Computed values

| compound | symmetry | theory | result |
|---|---|---|---|
| MgZrZn6 | Amm2 | r²SCAN | unscreened Drude plasma energy 4.67 eV; minimum principal-axis bare plasma energy ħω_p,min 4.38 eV; lowest-energy plasmon 13.77 eV; plasmonic figure of merit −ε′/ε″ at 633 nm 0.10; αs (opaque sample) 38 %; fraction of daylight transmitted by a 10-nm-thick film 17 % |
| Sr2CrF6 | P42/mnm | r2SCAN+U | m*_DOS (electrons) 0.73 m_e; effective DOS Nc (T = 300 K) 1.6e+19 cm⁻³; energy separation to the next conduction band of the same spin 0.16 eV; E_CBM(opposite spin) − E_CBM 0.43 eV; density-of-states mass md* for holes 23 m_e; effective valence band density of states (300 K) 2.8e+21 cm⁻³ |
| triclinic Li4Co3OF11 | P1, #1 | r2SCAN+U shifted to the HSE06 gap | direct-transition absorption onset at α = 1 × 10⁴ cm⁻¹ 3.36 eV; theoretical offset of the absorption onset above the band gap 0.01 eV; direct-transition absorption onset at α = 10 × 10⁴ cm⁻¹ 3.61 eV; direct absorption coefficient at 589 nm 0.00 per μm; limiting efficiency of a 0.5-micrometre-thick solar cell based on the direct absorption spectrum 1.8 % |
| tetragonal DyZn5Al3 | I4/mmm, #139 | r²SCAN | unscreened Drude plasma energy 3.41 eV; minimum principal-axis bare plasma energy ħω_p,min 3.16 eV; lowest-energy plasmon 14.02 eV; plasmonic figure of merit −ε′/ε″ at 633 nm 0.36; αs (opaque sample) 30 %; fraction of daylight transmitted by a 10-nm-thick film 12 % |